According to DD-PBE0, hexagonal WS₂ (P6₃/mmc, no. 194) (using the WSe₂ cell parameters) has a calculated bandgap energy of 1.0 eV. Experimentally, unstrained WS2 (layer-type, P63/mmc) has a band gap of 1.35 eV.